DFT results

formula & functional & remark & result \\
\hline
AlCpCl adsorbed on Al/Sc-terminated Al3Sc(111) & rev-vdW-DF2 & this method missed its lab check; some starts fell apart, so it may be short-lived & formation energy (against Al(s), CH4(g), HCl(g) and H2(g)) 3.34 eV \\
cyclo-C(CH$_2$CH$_3$)CH$_2$CH$_2$CHCH adsorbed on Ir(211) & rev-vdW-DF2 & this method missed its lab check & formation energy (against CH4(g) and H2(g)) 3.64 eV \\